DFT results

Th2Sb2AsS [P4mm] was studied in phonons alone in PBEsol, at 300 K, where its mean free path of electrons at 300 K equals 16.6 nm.
MgAu2Ga [Fm-3m] was studied in r2SCAN, where its formation energy equals -0.36 eV/atom.
LiNi3O4 [I4/mmm] was studied in r2SCAN, where its density equals 5.97 g/cm³, its energy above competing phases equals 33 meV/atom, its cohesive energy equals 4.69 eV/atom and its states at Fermi level equals 0.14 per eV per atom.
LaYS [P4/nmm] was studied in r2SCAN, where its formation energy equals -1.48 eV/atom.
Within HSE06, V4MoO13 [P1] is found to have a computed band gap of 2.89 eV.
Within r2SCAN+rVV10, CaTaVO6 [P1] is found to have a net magnetic moment of 0.00 μB/atom.
Within r2SCAN, Ac2RuZn [Fm-3m] is found to have a net magnetic moment of 0.00 μB/atom.
Al2GeSe3Br2 [P-3m1] (element: Se) was studied in r2SCAN, initial state alone, where its mean initial-state estimate of the Se 3d5/2 binding energy equals 54.97 eV and its range of the initial-state estimates of Se 3d5/2 over the sites equals 1.59 eV.
Ra2P2Se6 [P21/c] was studied in r2SCAN+rVV10, where its net magnetic moment equals 0.00 μB/atom.
Within r2SCAN+rVV10, for the best-conducting or the mean polarisation, YSeS [P21/c] is found to have a photon energy at which transitions between bands give an ε2 of 1 for the best-conducting or the mean polarisation of 1.02 eV and an energy of the lowest plasmon for the best-conducting or the mean polarisation of 0.58 eV.
Within DD-RSH-CAM with spin-orbit coupling, BiAlTeO6 [P-31c] is found to have a computed band gap of 4.31 eV.
LaZn2Si2 [I4/mmm] was studied in phonons alone in r2SCAN, at 300 K, where its mean free path of electrons at 300 K in r2SCAN equals 7.7 nm.
LaSnSbO6 [P312] was studied in HSE06, where its formation energy equals -2.20 eV/atom.
Within r2SCAN+rVV10, Li7TlSe2 [I4/mmm] is found to have a formation energy of -0.92 eV/atom.
RbBi2F7 [Cmm2] was studied in PBE, where its electron mass in the lightest direction equals 0.38 mₑ, its electron mass in the heaviest direction equals 5.18 mₑ, its density-of-states mass of the electrons equals 1.69 mₑ, its electrons' distance to the next band at their edge equals 0.37 eV, its electrons' least distance to the next band, among the states near their edge equals 0.16 eV and its hole mass in the lightest direction equals 0.65 mₑ.
Within r2SCAN+rVV10, ordered GaPSe0.75S3.25 [P1] is found to have a hole mass in the heaviest direction of 24.23 mₑ, a holes' distance to the next band at their edge of 0.37 eV, an electrons' least distance to the next band, among the states near their edge of 0.09 eV, a holes' least distance to the next band, among the states near their edge of 0.25 eV, a mean mass of the heavier carrier of 1.54 mₑ and a ratio of the heavier carrier's mean mass to the lighter one's of 1.37.